Simulation summary

TiNbSi2Sb2 in #99; DFT-r2SCAN; reflectance at 450 nm 55 %; reflectance at 550 nm 52 %; reflectance at 633 nm 48 %; reflectance at 650 nm 48 %
intermetallic Ti2MnFe in #123; DFT-r2SCAN; reflectance at 450 nm 47 %; reflectance at 550 nm 46 %; reflectance at 633 nm 47 %; reflectance at 650 nm 47 %
intermetallic Zr3Co2AuAl3 in #189; DFT-r2SCAN; reflectance at 450 nm 56 %; reflectance at 550 nm 58 %; reflectance at 633 nm 58 %; reflectance at 650 nm 58 %
intermetallic SrAg3Au in #63; DFT-r2SCAN; reflectance at 450 nm 59 %; reflectance at 550 nm 70 %; reflectance at 633 nm 67 %; reflectance at 650 nm 65 %
intermetallic HfTi2Nb in #123; DFT-r2SCAN; reflectance at 450 nm 48 %; reflectance at 550 nm 47 %; reflectance at 633 nm 53 %; reflectance at 650 nm 55 %
MgRhIrSn in F-43m; DFT-r2SCAN; reflectance at 450 nm 45 %; reflectance at 550 nm 49 %; reflectance at 633 nm 49 %; reflectance at 650 nm 49 %
Ni2TaAl in P63/mmc; DFT-r2SCAN; reflectance at 450 nm 53 %; reflectance at 550 nm 54 %; reflectance at 633 nm 48 %; reflectance at 650 nm 47 %
V5W4Rh in P4/mmm; DFT-r2SCAN; reflectance at 450 nm 56 %; reflectance at 550 nm 55 %; reflectance at 633 nm 62 %; reflectance at 650 nm 64 %
intermetallic Ti3TaIr2 in #123; DFT-r2SCAN; reflectance at 450 nm 53 %; reflectance at 550 nm 49 %; reflectance at 633 nm 54 %; reflectance at 650 nm 55 %
intermetallic Cu2Zn2Ga in #12; DFT-r2SCAN; reflectance at 450 nm 72 %; reflectance at 550 nm 74 %; reflectance at 633 nm 75 %; reflectance at 650 nm 75 %
intermetallic Sr2LaZn3 in #65; DFT-r2SCAN; reflectance at 450 nm 58 %; reflectance at 550 nm 64 %; reflectance at 633 nm 60 %; reflectance at 650 nm 60 %
titanium gallium germanide Ti2GaGe in #11; DFT-r2SCAN; reflectance at 450 nm 47 %; reflectance at 550 nm 47 %; reflectance at 633 nm 49 %; reflectance at 650 nm 50 %
strontium iridium gold germanide Sr2Ir3AuGe4 in #115; DFT-r2SCAN; reflectance at 450 nm 45 %; reflectance at 550 nm 53 %; reflectance at 633 nm 60 %; reflectance at 650 nm 64 %
intermetallic Fe2Co in #65; DFT-r2SCAN; reflectance at 450 nm 51 %; reflectance at 550 nm 53 %; reflectance at 633 nm 54 %; reflectance at 650 nm 54 %
SrRh6SiSb3 in #187; DFT-r2SCAN; reflectance at 450 nm 53 %; reflectance at 550 nm 50 %; reflectance at 633 nm 51 %; reflectance at 650 nm 51 %
LaAgAu4Ga2 in R-3m; DFT-r2SCAN; reflectance at 450 nm 60 %; reflectance at 550 nm 63 %; reflectance at 633 nm 68 %; reflectance at 650 nm 69 %
intermetallic Sr3Pd2Ag4 in #12; DFT-r2SCAN; reflectance at 450 nm 48 %; reflectance at 550 nm 55 %; reflectance at 633 nm 56 %; reflectance at 650 nm 56 %
intermetallic NbCr in #221; DFT-r2SCAN; reflectance at 450 nm 59 %; reflectance at 550 nm 58 %; reflectance at 633 nm 56 %; reflectance at 650 nm 56 %
intermetallic Sc4MgPt5 in #123; DFT-r2SCAN; reflectance at 450 nm 34 %; reflectance at 550 nm 60 %; reflectance at 633 nm 69 %; reflectance at 650 nm 69 %
YPtCuGa2 in P4/nmm; DFT-r2SCAN; reflectance at 450 nm 41 %; reflectance at 550 nm 58 %; reflectance at 633 nm 65 %; reflectance at 650 nm 66 %
barium platinum gallium antimonide Ba2Pt6GaSb in #12; DFT-r2SCAN; reflectance at 450 nm 53 %; reflectance at 550 nm 54 %; reflectance at 633 nm 52 %; reflectance at 650 nm 52 %
intermetallic TaPt5 in #65; DFT-r2SCAN; reflectance at 450 nm 63 %; reflectance at 550 nm 58 %; reflectance at 633 nm 62 %; reflectance at 650 nm 61 %
CaAg2SbS4 in #119; DFT-r2SCAN; reflectance at 450 nm 33 %; reflectance at 550 nm 27 %; reflectance at 633 nm 31 %; reflectance at 650 nm 33 %
intermetallic Mg4Ag5 in #71; DFT-r2SCAN; reflectance at 450 nm 72 %; reflectance at 550 nm 65 %; reflectance at 633 nm 73 %; reflectance at 650 nm 75 %